Computed values

We ran transition-state theory on r2SCAN+rVV10 (no better than guessing on published processes) on the initial uptake of (1-ethyl-1,4-cyclohexadiene)(ethylbenzene)ruthenium after the inhibitor aniline (100 Pa; a full layer wherever it stays) on clean Ru(0001) compared with amorphous SiO2 with an OH density of 4.1 nm⁻² (precursor at 10 Pa) (remark: this method missed its lab check on sticking probabilities; first steps on ideal surfaces, not a film's selectivity; one patch of a glass that a learned potential made; the limits are for a further step that takes 1 s or no time; the reference surface relaxed to a lower form; the slab has a lower form; this approach missed its lab check on selectivity; uptake on Ru(0001) is rough; uptake on SiO2 is rough) and found that its lower limit of the common logarithm of the Ru(0001)-to-SiO2 uptake-rate ratio at 150 °C is -9.1, its lower limit of the common logarithm of the Ru(0001)-to-SiO2 uptake-rate ratio at 250 °C is -7.9, its lower limit of the common logarithm of the Ru(0001)-to-SiO2 uptake-rate ratio at 350 °C is -6.6, its upper limit of log10 of the uptake rate on Ru(0001) over that on SiO2 at 150 °C is -4.8, its upper limit of log10 of the uptake rate on Ru(0001) over that on SiO2 at 250 °C is -0.7 and its upper limit of log10 of the uptake rate on Ru(0001) over that on SiO2 at 350 °C is 1.0.